DFT results

amorphous InGaZnO4 of low density (4.75 g/cm³), O atom (bonded to 2 In, 1 Ga and 1 Zn; 2.74 Å from the defect) at an O vacancy holding two H (charge 0; as two H on metals; the missing O was bonded to 2 In, 1 Ga and 1 Zn; nearest metals In at 2.0 Å, Ga at 2.3 Å, In at 2.5 Å, Zn at 2.5 Å and Zn at 3.4 Å) by LAK on r2SCAN geometries (remark: such values missed their lab check; a learned potential made the glass) => quadrupole coupling C_Q of ¹⁷O 2.44 MHz